Simulation summary

According to DFT-r2SCAN, the (110) alpha-strontium metasilicate surface has a surface energy of 0.9 J/m².

According to DFT-r2SCAN, the (101) surface of lithium neodymium titanium oxide (LiNdTiO4) (P4/nmm, tetragonal) has a surface energy of 1.1 J/m².

According to DFT-r2SCAN, the (110) surface of Zr2RhAu3 intermetallic (P4mm, tetragonal) has a surface energy of 1.4 J/m².

At the DFT-r2SCAN level, the (021) surface of platinum manganese silicide (Pt2MnSi) (Cmcm, orthorhombic) shows a surface energy of 1.6 J/m².

According to DFT-r2SCAN, the (01-12) surface of HfRu3Ga2 intermetallic (P-3m1, trigonal) has a surface energy of 2.2 J/m².

At the DFT-r2SCAN level, the (51-1) surface of Nb5Mo5Si6 (Cm) shows a surface energy of 2.5 J/m².

At the DFT-r2SCAN level, the (11-3) surface of LiMgAg3 intermetallic (P21/m, monoclinic) shows a surface energy of 0.9 J/m².

At the DFT-r2SCAN level, the (10-2) surface of BaWN3 (P21/c) shows a surface energy of 0.7 J/m².

According to RPBE, the (101) surface of barium palladium arsenide (BaPd5As2) (Immm, orthorhombic) has a surface energy of 0.6 J/m².

At the DFT-r2SCAN level, the (107) surface of Mn2Pd3 (I4/mmm) shows a surface energy of 1.6 J/m².

At the r2SCAN+rVV10 level, the (0001) K3 Rb3 Se13 Sn3 Zn4 surface (R3m, rhombohedral) shows a surface energy of 0.3 J/m².

According to DFT-r2SCAN, the (110) perovskite-type TmRh3B surface has a surface energy of 2.3 J/m².